Task: estimate the r2SCAN+U+rVV10 result for O4SnTi2 (I41/a, #88).
Answer: maximum on-site magnetic moment 0.69 μ_B, magnetic polarization J 0.00 T and magnetic energy difference ΔE = E_other − EFM (lowest-energy other order) -15 meV per magnetic atom

Q: What does r2SCAN+rVV10 give for Sc2V3Sb4 (P63/mmc) (remark: the magnetic order is undecided)?
A: The maximum on-site magnetic moment is 0.93 μ_B, the magnetic polarization J is 0.01 T and the unsigned degree of spin polarisation at EF is 16 %.

Q: What does r2SCAN give for LaN3Yb2 (R-3m, #166)?
A: The maximum on-site magnetic moment is 0.83 μ_B, the magnetic polarization J is 0.00 T, the unsigned degree of spin polarisation at EF is 0.00 % and the magnetic energy difference ΔE = E_other − EFM (lowest-energy other order) is -5 meV per magnetic atom.

Q: What does r2SCAN give for SrV2O4Se2 (P21) (remark: the magnetic order is undecided)?
A: The maximum on-site magnetic moment is 1.06 μ_B, the magnetic polarization J is 0.15 T, the unsigned degree of spin polarisation at EF is 95 % and the magnetic energy difference ΔE = E_other − EFM (lowest-energy other order) is 0.0 meV per magnetic atom.

Task: estimate the r2SCAN result for CoCuFeN4NiSr2 (P1, #1).
Answer: maximum on-site magnetic moment 2.92 μ_B, magnetic polarization J 0.00 T, unsigned degree of spin polarisation at EF 100 % and magnetic energy difference ΔE = E_other − EFM (lowest-energy other order) -163 meV per magnetic atom

Q: What does r2SCAN give for BMo3N5 (P1, #1)?
A: The maximum on-site magnetic moment is 0.80 μ_B, the magnetic polarization J is 0.03 T and the unsigned degree of spin polarisation at EF is 50 %.

Q: What does r2SCAN give for Cu2GeO6Zr (Ibca, #73)?
A: The maximum on-site magnetic moment is 0.67 μ_B, the magnetic polarization J is 0.00 T and the magnetic energy difference ΔE = E_other − EFM (lowest-energy other order) is -9 meV per magnetic atom.

Task: estimate the r2SCAN+U result for CaCu3LiO12Os3 (R-3, #148) (remark: the magnetic order is undecided).
Answer: maximum on-site magnetic moment 1.14 μ_B, magnetic polarization J 0.22 T and unsigned degree of spin polarisation at EF 40 %

Task: estimate the r2SCAN result for K2NiF4-type Ba2O4Ru (remark: the magnetic order is undecided).
Answer: maximum on-site magnetic moment 1.14 μ_B, magnetic polarization J 0.22 T, unsigned degree of spin polarisation at EF 92 % and magnetic energy difference ΔE = E_other − EFM (lowest-energy other order) 2 meV per magnetic atom

Q: What does r2SCAN give for As4Ca3Cu2Fe2 (Pm, #6)?
A: The maximum on-site magnetic moment is 2.92 μ_B, the magnetic polarization J is 0.00 T, the unsigned degree of spin polarisation at EF is 0.00 % and the magnetic energy difference ΔE = E_other − EFM (lowest-energy other order) is -81 meV per magnetic atom.

Q: What does r2SCAN give for Sc2IrO5 (R-3m) (remark: the magnetic order is undecided)?
A: The maximum on-site magnetic moment is 0.24 μ_B, the magnetic polarization J is 0.06 T, the unsigned degree of spin polarisation at EF is 29 % and the magnetic energy difference ΔE = E_other − EFM (lowest-energy other order) is 0.0 meV per magnetic atom.

Q: What does r2SCAN give for orthorhombic Al6Mn?
A: The maximum on-site magnetic moment is 1.63 μ_B, the magnetic polarization J is 0.00 T and the unsigned degree of spin polarisation at EF is 0.00 %.